Crystal; Symmetry; System; Theory; Remark; Result; measured
(11-20)-oriented ordered In0.5Al0.5N surface; P3m1, No. 156; 8.3 Å film; HSE06@PBE; -; electron affinity χ 4.11 eV; -
Ca4SeS3O12; Pm, No. 6; -; PBE; -; average electron effective mass 1.62 mₑ; -
ordered ScSbSe2Te0.25S0.75; -; ultrathin sheet; LDA; doubtful: it includes the strain energy of another functional's geometry; mixing enthalpy ΔH_mix with respect to ScSbSe2Te and ScSbSe2S in the same 2D structure -2.427 meV atom⁻¹; -
CdInGaSe4; I-4, No. 82; -; PBE; -; "directionally averaged hole effective mass (harmonic mean) 0.313 mₑ; Voigt–Reuss–Hill shear modulus 16.53 GPa; Hill-averaged Young's modulus 41.41 GPa; elastic constant C11 41.09 GPa; elastic constant C12 21.51 GPa; elastic constant C13 20.94 GPa"; -
SnGeCSi5; P1, No. 1; -; r²SCAN; -; "cell parameter a 3.756 Å; cell length b 6.564 Å; lattice parameter c 6.565 Å"; -
hcp Cd; -; -; SCAN; -; "density of states within about 0.2 eV of the Fermi energy 0.198 states/eV per atom; mean Fermi velocity ⟨v_F⟩ 15.14 10⁵ m/s"; -
(001)-oriented OsSbS surface; P21/c, No. 14; 11.6 Å film; TPSS; doubtful: it includes the strain energy of another functional's geometry; surface energy σ 1.28 J/m²; -
BiSbSeTe2; R3m, No. 160; ultrathin sheet, 1 layer; HSE06@PBE; doubtful; electron affinity χ 3.96 eV; -
(11-20)-oriented Mg2AsCl surface; R3m, No. 160; 6.5 Å film; LAK; -; ionization potential (IP) 4.79 eV; -
ordered SnS0.75Se1.25; Pm, No. 6; -; r2SCAN+D3(BJ); doubtful: it includes the strain energy of another functional's geometry; ΔH_f -0.48 eV per atom; -
Al4GeO8; C2/m, No. 12; -; rigid-ion Morse (force field); -; "Voigt–Reuss–Hill shear modulus 97.64 GPa; Hill-averaged Young's modulus 252.1 GPa; ν_VRH 0.291; polycrystalline longitudinal sound velocity 8.968 km s⁻¹; transverse sound velocity v_t of the polycrystalline aggregate 4.870 km s⁻¹; Debye characteristic temperature from elastic data 761.8 K"; -
NbWSi4; C2/m, No. 12; -; RPBE; doubtful: it includes the strain energy of another functional's geometry; ΔH_f -0.37 eV per atom; -
(001)-oriented MoOSe surface; P213, No. 198; 11.1 Å film; PBEsol; doubtful: the cells may differ in a second way, such as a distortion that only some of them made, so their differences needn't come from the stated change; density of states within about 0.2 eV of the Fermi energy 0.395 states/eV per atom; -
BiSbS3; P21/m, No. 11; -; PBE+D3(BJ); -; "cell parameter a 6.903 Å; cell length b 3.944 Å; lattice parameter c 9.394 Å; volumetric mass density 5.720 g cm⁻³; average nearest-neighbor distance ⟨d_NN⟩ 2.666 Å; lattice parameter β (conventional cell) 104.2 degrees"; -
Sc2AlN3; -; (10-10)-oriented film, about 8 Å thick ({211} on the underlying cubic axes); PBEsol; -; electron affinity χ 3.00 eV; -
(100)-oriented Cd3SeS2 surface; Imm2, No. 44; 8.4 Å film; r²SCAN; -; electron affinity χ 4.18 eV; -
(110)-oriented ordered SnS1.5Te0.5 surface; Imm2, No. 44; 16.3 Å film; PBE; doubtful: the gap is so narrow that the bands may be crossed or inverted; calculated direct band gap 0.118 eV; -
(11-20)-oriented ordered Sn0.5Ge0.5Se0.5Te0.5 surface; R3m, No. 160; 4.2 Å film; PBEsol; -; ionization potential (IP) 4.70 eV; -
(010)-oriented ordered Mg0.25Zn0.75S0.75Se0.25 surface; Cm, No. 8; 7.8 Å film; TPSS; -; ionization potential (IP) 6.19 eV; -
Cs2PbSnCl6; P4/mmm, No. 123; -; PET-OMAD-S (machine-learned potential); -; "elastic constant C44 4.89 GPa; highest Γ-point phonon frequency of the simulation cell 251.7 1/cm"; -
ordered Sc0.5In0.5N; P4/mmm, No. 123; neutral Va_{N} center (next to 4 In and 2 Sc), 32-atom cell, from the pure elements; r²SCAN; -; E_f 2.40 eV; -
ordered NaAl0.5In0.5Si2O6; C2, No. 5; Sr_{Na} center (site 2 of 2), 1 in 4; AM05; doubtful: it includes the strain energy of another functional's geometry; energy of substitution -0.13 eV; -
ordered In0.5Ga0.5Se; P-3m1, No. 164; ultrathin sheet, 3 layers; HSE06; -; calculated energy gap 1.63 eV; -
CoCl2; -; neutral Va_{Cl} center in a sheet, 36-atom cell, Cl-rich; PBE; -; E_f 1.81 eV; -
MgLuIn3Ga3; P-4m2, No. 115; -; PBE+D4; -; density of states within about 0.4 eV of the Fermi energy 0.427 states/eV per atom; -
TiS2; P-3m1; neutral Ti vacancy, 27-atom cell, S-rich; PBE+D3(BJ); -; E_f 3.08 eV; -
Pb3SSe2; Immm; (001) surface, 12.8 Å film; LDA; doubtful: it includes the strain energy of another functional's geometry; surface energy σ 0.50 J/m²; -
zinc-blende GaP; F-43m; (110) surface, 3.8 Å film; RPBE; -; electron affinity χ 3.58 eV; electron affinity = 3.45 eV (single crystal, (110) face, cleaved surface, approximate preliminary value, photoemission)
ordered SiSe1.5S0.5; Cm, No. 8; -; RPBE+D3; -; directionally averaged hole effective mass (harmonic mean) 1.372 mₑ; -
Ca4Se3SO12; Pm, No. 6; -; PBE; -; "volumetric mass density 3.470 g cm⁻³; average nearest-neighbor distance ⟨d_NN⟩ 1.826 Å; cell parameter a 5.338 Å; cell length b 8.485 Å; lattice parameter c 6.565 Å; lattice parameter β (conventional cell) 90.45 degrees"; -
WTeSe; Pm, No. 6; ultrathin sheet, 1 layer; LDA; doubtful; electron affinity χ 4.92 eV; -
KEuAu2Al2; Cm, No. 8; -; PBE; -; largest single-site spin moment (m_max) 6.773 Bohr magnetons; -